crystal & system & method & remark & Hf 4f7/2 binding energy (referenced to the vacuum level of the adsorbate-free surface, calibrated to one measured line) [eV] \\
\hline
surface-hydroxylated m-HfO2(-111) (2.3 OH_t and 2.3 OH_br per nm²) & surface Hf atom (bonded to 6 O, and to F of the adsorbate; 1.6 Å below the adsorbate-free surface's top heavy atom) beside intact adsorbed CF2, areal coverage of 0.76 per square nanometer & PBEsol ΔSCF on r2SCAN+rVV10 geometries & its lab check passed, but had no case like this; its calibration, in a metal, may not carry over; at best metastable, as a reacted form is lower; a bond of the surface opens; less sure for a transition metal in a compound & 21.31 \\